First-principles data

When SiCl4 adsorbed on amorphous SiO2 with 4.1 OH per nm² (1.45 nm² cell) is calculated with optB88-vdW//r2SCAN+rVV10 (remark: not checked against measurements; one patch of a glass that a learned potential made; the reference surface relaxed to a lower form; the slab has a lower form), the energy change on adsorption of the intact molecule (negative if bound) is -0.79 eV.

We ran HSE06-D3(BJ)//r2SCAN+rVV10 on MoCl5 adsorbed on a full inhibitor layer of butylamine (bound by BuNH2 → C4H11N*; 1.7 per nm²), less one molecule per cell, on a-Si3N4 surface bearing 4.3 NH2 groups and 4.3 NH groups per nm² (1.16 nm² supercell) (remark: not checked against measurements; a better pose may have been missed; one patch of a glass that a learned potential made; the slab has a lower form) and found that its energy change on adsorption of the intact molecule (negative if bound) is -1.89 eV.

When HfI4 adsorbed on a full inhibitor layer of butylphosphonic acid (bound by BuPO3H2 → PC4H10O3* + ½ H2; 5.7 per nm²) on Ru(0001) (clean surface) (1.57 nm² supercell) is calculated with r2SCAN+rVV10 (remark: not checked against measurements; the reference layer relaxed to a lower form), the energy change on adsorption of the intact molecule (negative if bound) is -0.53 eV.

We ran r2SCAN+rVV10 on tricarbonyl(trimethylenemethane)ruthenium adsorbed on a full inhibitor layer of bis(dimethylamino)dimethylsilane (bound by SiMe2(NMe2)2 + H* → SiC4H12N* + C2H7N; 3.1 per nm²), less one molecule per cell, on a-Ta2O5 (4.7 OH/nm²) (1.27 nm² supercell) (remark: not checked against measurements; one patch of a glass that a learned potential made; the slab has a lower form) and found that its energy change on adsorption of the intact molecule (negative if bound) is -0.53 eV.

When tetrakis(dimethylamido)hafnium adsorbed on a full inhibitor layer of pyridine (bound by pyridine → C5H4N* + ½ H2; 4.7 per nm²) on W(110) (clean surface) (1.48 nm² supercell) is calculated with r2SCAN+rVV10 (remark: not checked against measurements), the energy change on adsorption of the intact molecule (negative if bound) is -0.69 eV.

We ran rev-vdW-DF2//r2SCAN+rVV10 on Mo(CO)6 adsorbed on a full inhibitor layer of butylphosphonic acid (bound by BuPO3H2 → PC4H10O3* + ½ H2; 5.9 per nm²) on Mo(110) (clean surface) (1.54 nm² supercell) (remark: not checked against measurements; its electronic state is in doubt) and found that its energy change on adsorption of the intact molecule (negative if bound) is -0.29 eV.

When bis(cyclopentadienyl)dimethylhafnium adsorbed on model native oxide of Cu: Cu2O(100), bridging OH coverage 5.6 per nm² (1.43 nm² supercell) is calculated with rev-vdW-DF2//r2SCAN+rVV10 (remark: not checked against measurements), the energy change on adsorption of the intact molecule (negative if bound) is -0.75 eV.

We ran rev-vdW-DF2//r2SCAN+rVV10 on H2 adsorbed on pristine RuO2(110) (1.18 nm² supercell) (remark: this method missed its lab check on desorption; its electronic state is in doubt; r2SCAN+rVV10's magnetism here may be an artefact) and found that its energy change on adsorption of the intact molecule (negative if bound) is -0.50 eV.